Simulation summary

Within PBEsol, Zr diffusion along the coincidence interface of Cu(111) with C-terminated 3C-SiC(-1-1-1) (surface cell ratio 13:9, misorientation 13.9°, ε1 = -1.4% and ε2 = -1.4% in SiC) (remark: the same calculation in r2SCAN missed its lab check; an idealized interface) is found to have a segregation energy from the energetically most favorable site in bulk copper (negative if exothermic) of -2.04 eV.
Pd diffusion along the Σ5 (310)[001] symmetric tilt grain boundary in fcc Cu was studied in PBEsol (remark: the same calculation in r2SCAN missed its lab check), where its segregation energy from the energetically most favorable site in bulk copper (negative if exothermic) equals -0.46 eV.